DFT results

DFT-r2SCAN gives Cd$_{3}$HgZn$_{2}$S$_{6}$ (Cm, no. 8) (+2.4% [100] uniaxial strain) a longest distance from S to its first shell of neighbours of 2.594 Å and a mean transverse strain of -0.839 %.